The reaction HfCp(NMe2)3 → Hf(C5H5)(NMe2)2* + NMe2* (HfCp(NMe2)3 = (cyclopentadienyl)tris(dimethylamido)hafnium) on hydroxylated monoclinic HfO2(-111) slab with a terminal OH density of 2.3 nm⁻² and a bridging OH density of 2.3 nm⁻² (1.31 nm² of surface per supercell) was studied in r²SCAN+rVV10, where its atoms-in-molecules (AIM) charge of the reacting O atom at the transition state equals -1.32 e and its atoms-in-molecules (AIM) charge of the reacting N atom at the transition state equals -1.22 e. The reaction O-[C3H9Si]* + Mn(iPr-amd)2 → O-Mn(iPr-amd)* + [C3H9Si]iPr-amd (Mn(iPr-amd)2 = bis(N,N'-diisopropylacetamidinato)manganese) at a full inhibitor layer of (dimethylamino)trimethylsilane (bound by SiMe3(NMe2) + H* → SiC3H9* + C2H7N; 2.8 per nm²) on a-SiO2 (4.1 OH/nm²) (1.45 nm² of surface per supercell) was studied in r²SCAN+rVV10 (remark: an unconfirmed saddle; one patch of a glass that a learned potential made; the slab has a lower form), where its atoms-in-molecules (AIM) charge of the reacting O atom at the transition state equals -1.67 e, its atoms-in-molecules (AIM) charge of the reacting Si atom at the transition state equals 2.95 e, its atoms-in-molecules (AIM) charge of the reacting Mn atom at the transition state equals 1.44 e and its atoms-in-molecules (AIM) charge of the reacting N atom at the transition state equals -1.28 e. The reaction EtOH → OEt* + H* (by O-H scission, on the surface's metal atoms; EtOH = ethanol) on bare cubic TaN(100), distorted (1.54 nm² cell) was studied in r²SCAN+rVV10 (remark: a structure isn't fully relaxed; the ideal slab's distortion is peculiar to this cell), where its atoms-in-molecules (AIM) charge of the reacting O atom at the transition state equals -1.12 e and its atoms-in-molecules (AIM) charge of the reacting H atom at the transition state equals 0.09 e. Within r²SCAN+rVV10, the reaction [CH3O]* + Mo(CO)6 → [CH3O]Mo(CO)5* + CO at a full inhibitor layer of trimethoxy(phenyl)silane (bound by SiPh(OMe)3 → SiC8H11O2* + CH3O*; 1.1 per nm²) on clean (100)-oriented TiN surface (1.78 nm² of surface per supercell) (remark: an unconfirmed saddle) is found to have an atoms-in-molecules (AIM) charge of the reacting O atom at the transition state of -1.17 e, an atoms-in-molecules (AIM) charge of the reacting Mo atom at the transition state of 1.48 e and an atoms-in-molecules (AIM) charge of the reacting C atom at the transition state of 0.73 e. Within r²SCAN+rVV10, the reaction O-H* + MoCl5 → O-MoCl4* + HCl at a full inhibitor layer of (dimethylamino)trimethylsilane (bound by SiMe3(NMe2) + H* → SiC3H9* + C2H7N; 2.3 per nm²), less one molecule per cell, on hydroxylated rutile SnO2(110) with terminal and bridging OH at 4.7 and 4.7 per nm² respectively (1.29 nm² of surface per supercell) (remark: sensitive to the slab's thickness) is found to have an atoms-in-molecules (AIM) charge of the reacting O atom at the transition state of -1.09 e, an atoms-in-molecules (AIM) charge of the reacting H atom at the transition state of 0.52 e, an atoms-in-molecules (AIM) charge of the reacting Mo atom at the transition state of 2.22 e and an atoms-in-molecules (AIM) charge of the reacting Cl atom at the transition state of -0.51 e. The reaction [C4H11O3Si]H* + HfCl4 → [C4H11O3Si]HfCl3* + HCl at a full inhibitor layer of butyltrihydroxysilane (bound by Si(nBu)(OH)3 → SiC4H11O3* + ½ H2; 5.1 per nm²) on bare Ru(0001) (1.57 nm² cell) was studied in r²SCAN+rVV10, where its atoms-in-molecules (AIM) charge of the reacting O atom at the transition state equals -1.49 e, its atoms-in-molecules (AIM) charge of the reacting H atom at the transition state equals 0.40 e, its atoms-in-molecules (AIM) charge of the reacting Hf atom at the transition state equals 2.49 e and its atoms-in-molecules (AIM) charge of the reacting Cl atom at the transition state equals -0.40 e. The reaction [C4H10O3P]* + Ru(tmm)(CO)3 → [C4H10O3P]Ru(tmm)(CO)2* + CO (Ru(tmm)(CO)3 = tricarbonyl(trimethylenemethane)ruthenium) at a full inhibitor layer of butylphosphonic acid (bound by BuPO3H2 → PC4H10O3* + ½ H2; 4.8 per nm²) on bare platinum(111) (1.67 nm² of surface per supercell) was studied in r²SCAN+rVV10 (remark: an unconfirmed saddle), where its atoms-in-molecules (AIM) charge of the reacting O atom at the transition state equals -1.52 e, its atoms-in-molecules (AIM) charge of the reacting Ru atom at the transition state equals 0.91 e and its atoms-in-molecules (AIM) charge of the reacting C atom at the transition state equals 1.15 e. The reaction C5H13O3Si* + H2 → C5H14O3Si + H* at a full inhibitor layer of trimethoxy(propyl)silane (bound by Si(nPr)(OMe)3 + H* → SiC5H13O2* + CH4O; 2.0 per nm²) on amorphous WO3 with 4.1 OH per nm² (a model of tungsten's native oxide) (1.46 nm² cell) was studied in r²SCAN+rVV10 (remark: one patch of a glass that a learned potential made; the reference surface relaxed to a lower form), where its atoms-in-molecules (AIM) charge of the reacting O atom at the transition state equals -1.41 e and its atoms-in-molecules (AIM) charge of the reacting W atom at the transition state equals 3.07 e. Within r²SCAN+rVV10, the reaction O-H* + HfCp(NMe2)3 → O-Hf(C5H5)(NMe2)2* + HNMe2 (HfCp(NMe2)3 = (cyclopentadienyl)tris(dimethylamido)hafnium) on OH/4H-SiC(0001) (one OH on every first-layer Si) (0.98 nm² of surface per supercell) (remark: on the hexagonally stacked one of this polytype's two terraces) is found to have an atoms-in-molecules (AIM) charge of the reacting O atom at the transition state of -1.53 e, an atoms-in-molecules (AIM) charge of the reacting H atom at the transition state of 0.60 e, an atoms-in-molecules (AIM) charge of the reacting Hf atom at the transition state of 2.35 e and an atoms-in-molecules (AIM) charge of the reacting N atom at the transition state of -1.23 e. The reaction [C8H18O3P]* + Mo(CO)6 → [C8H18O3P]Mo(CO)5* + CO at a full inhibitor layer of octylphosphonic acid (bound by OctPO3H2 → OctPO3H2*; 4.5 per nm²), less one molecule per cell, on a-Al2O3 (7.2 OH/nm²) (1.11 nm² of surface per supercell) was studied in r²SCAN+rVV10 (remark: one patch of a glass that a learned potential made; the reference layer relaxed to a lower form; the slab has a lower form), where its atoms-in-molecules (AIM) charge of the reacting O atom at the transition state equals -1.54 e, its atoms-in-molecules (AIM) charge of the reacting Mo atom at the transition state equals 1.47 e and its atoms-in-molecules (AIM) charge of the reacting C atom at the transition state equals 1.15 e. Within r²SCAN+rVV10, the reaction Ru(chd)(CO)2* + H2 → Ru(chd)(CO)2(H2) (which leaves the surface) on hydroxylated monoclinic ZrO2(-111), with 4.5 bridging OH per nm², carrying the product of Ru(chd)(CO)3 → Ru(chd)(CO)2* + CO (1.33 nm² of surface per supercell) is found to have an atoms-in-molecules (AIM) charge of the reacting O atom at the transition state of -1.26 e and an atoms-in-molecules (AIM) charge of the reacting Ru atom at the transition state of 0.82 e. The reaction O-H* + MoO2Cl2 → O-MoO2Cl* + HCl at a full inhibitor layer of butylphosphonic acid (bound by BuPO3H2 → PC4H10O3* + H*; 2.8 per nm²), less one molecule per cell, on OH-terminated wz-CoO(0001), 5.7 bridge-bonded OH per nm², a model for cobalt's native oxide (1.40 nm² of surface per supercell) was studied in r²SCAN+rVV10, where its atoms-in-molecules (AIM) charge of the reacting O atom at the transition state equals -1.12 e, its atoms-in-molecules (AIM) charge of the reacting H atom at the transition state equals 0.52 e, its atoms-in-molecules (AIM) charge of the reacting Mo atom at the transition state equals 2.64 e and its atoms-in-molecules (AIM) charge of the reacting Cl atom at the transition state equals -0.61 e. Within r²SCAN+rVV10, the reaction Mo(PhEt)(PhEt·H)* + H2 → MoH(PhEt)(PhEt·H)* + H* (with that H on an atom that held the fragment) on β-Si3N4(0001) with 6.0 OH and 6.0 NH per nm², carrying the product of O-H* + Mo(PhEt)2 → O-Mo(PhEt)(PhEt·H)* (1.50 nm² of surface per supercell) (remark: the reference surface relaxed to a lower form; the slab has a lower form; the surface rearranged as it relaxed) is found to have an atoms-in-molecules (AIM) charge of the reacting O atom at the transition state of -1.57 e and an atoms-in-molecules (AIM) charge of the reacting Mo atom at the transition state of 1.33 e. Within r²SCAN+rVV10, the reaction [C6H5O3P]H* + MoCl5 → [C6H5O3P]MoCl4* + HCl at a full inhibitor layer of phenylphosphonic acid (bound by PhPO3H2 → PC6H6O3* + ½ H2; 2.0 per nm²) on bare tungsten(110) (1.48 nm² of surface per supercell) is found to have an atoms-in-molecules (AIM) charge of the reacting O atom at the transition state of -1.47 e, an atoms-in-molecules (AIM) charge of the reacting H atom at the transition state of 0.52 e, an atoms-in-molecules (AIM) charge of the reacting Mo atom at the transition state of 1.94 e and an atoms-in-molecules (AIM) charge of the reacting Cl atom at the transition state of -0.50 e. Within r²SCAN+rVV10, the reaction [C4H11O3P]* + Ru(tmm)(CO)3 → [C4H11O3P]Ru(tmm)(CO)2* + CO (Ru(tmm)(CO)3 = tricarbonyl(trimethylenemethane)ruthenium) at a full inhibitor layer of butylphosphonic acid (bound by BuPO3H2 + OH* → PC4H10O3* + H2O; 3.8 per nm²) on disordered RuO2 layer on Ru(0001), with 3.8 OH per nm² (a model of ruthenium's native oxide) (1.57 nm² cell) (remark: one patch of a glass that a learned potential made) is found to have an atoms-in-molecules (AIM) charge of the reacting O atom at the transition state of -1.48 e, an atoms-in-molecules (AIM) charge of the reacting Ru atom at the transition state of 0.88 e and an atoms-in-molecules (AIM) charge of the reacting C atom at the transition state of 1.17 e.